{"compound": "orthorhombic LaNi2GaN", "space_group": "#63", "method": "r2SCAN meta-GGA", "zz component of the N electric-field-gradient tensor in its principal axis system [×10²¹ V/m²]": 2.81, "η of the EFG at N": 0.27, "magnitude of the N quadrupole coupling constant [MHz]": 1.39, "maximum nitrogen nuclear quadrupole resonance (NQR) frequency [MHz]": 1.14}
{"compound": "monoclinic LaV(PO4)2", "space_group": "#5", "method": "r2SCAN+U", "ΔE to next VB (same spin) [eV]": 0.34}
{"compound": "tetragonal Y4RuIn3", "space_group": "#123", "method": "r2SCAN meta-GGA", "modulus of rigidity (G) [GPa]": 27.1, "Young's modulus E [GPa]": 72.1, "Poisson's coefficient ν": 0.33, "calculated density [g/cm³]": 6.73, "B [GPa]": 70.6, "Ranganathan–Ostoja-Starzewski anisotropy index": 6.4}
{"compound": "monoclinic Ba2Pd6InGe", "space_group": "#12", "method": "r2SCAN meta-GGA", "In 5p PDOS per atom integrated over occupied states": 2.3, "normalized first moment of the occupied In 5p projected density of states about EF [eV]": -2.49, "Ge 4s PDOS per atom integrated over occupied states": 1.4, "normalized first moment of the occupied Ge 4s projected density of states about EF [eV]": -9.27, "Ge 4p PDOS per atom integrated over occupied states": 3.0, "normalized first moment of the occupied Ge 4p projected density of states about EF [eV]": -3.28}
{"compound": "Sb2AsS4Cl", "space_group": "C2/m", "method": "r2SCAN+rVV10", "magnitude of the Cl quadrupole coupling constant [MHz]": 10.2, "maximum chlorine nuclear quadrupole resonance (NQR) frequency [MHz]": 5.61}
{"compound": "NbO-type molybdenum mononitride", "method": "r2SCAN meta-GGA", "Bader partial charge averaged over Mo sites [e]": 1.37, "Bader partial charge averaged over N sites [e]": -1.37}
{"compound": "tetragonal Sr2CaAlO", "space_group": "#123", "method": "r2SCAN+rVV10", "modulus of rigidity (G) [GPa]": 31.4, "Young's modulus E [GPa]": 77.0, "Poisson's coefficient ν": 0.23, "calculated density [g/cm³]": 3.34, "B [GPa]": 46.1, "Ranganathan–Ostoja-Starzewski anisotropy index": 0.32}
{"compound": "monoclinic RbAgYBr6", "space_group": "#5", "method": "HSE06 hybrid DFT", "calculated band gap [eV]": 1.2}
{"compound": "Li2AuVO2", "space_group": "P-3m1", "method": "r2SCAN meta-GGA", "electronic DOS at the Fermi energy [per eV per atom]": 0.34}
{"compound": "orthorhombic TiRhGa2", "space_group": "#63", "method": "r2SCAN meta-GGA", "reflectance trough wavelength [nm]": 490, "reflectivity at the dip wavelength [%]": 45}
{"compound": "tetragonal YMgPd2", "space_group": "#123", "method": "r2SCAN meta-GGA", "ε′(633 nm)": -6.4, "ε″(633 nm)": 9.4}
{"compound": "orthorhombic Ca2FeRh2", "space_group": "#71", "method": "r2SCAN meta-GGA", "zz component of the Ca electric-field-gradient tensor in its principal axis system [×10²¹ V/m²]": -3.06, "η of the EFG at Ca": 0.51, "magnitude of the Ca quadrupole coupling constant [MHz]": 3.02, "maximum calcium nuclear quadrupole resonance (NQR) frequency [MHz]": 0.629, "zz component of the Fe electric-field-gradient tensor in its principal axis system [×10²¹ V/m²]": -3.62, "η of the EFG at Fe": 0.77}
{"compound": "trigonal Li14Mn2S9", "space_group": "#147", "method": "r2SCAN meta-GGA", "me* [m₀]": 1.20}
{"compound": "Mg2Pd2AgZn5", "space_group": "P4/mbm", "method": "r2SCAN meta-GGA", "ε2 at 3 eV excluding the intraband (Drude) term": 6.5, "ε2 at 5 eV excluding the intraband (Drude) term": 4.1}
{"compound": "triclinic zinc orthoborate (Zn3(BO3)2)", "space_group": "#2", "method": "HSE06 hybrid DFT", "calculated minimum direct energy gap [eV]": 4.95, "calculated SOC-corrected band gap [eV]": 4.85}
{"compound": "cubic Na3Mn4F12", "space_group": "#204", "method": "r2SCAN+U", "net magnetization [μ_B/atom]": 1.0}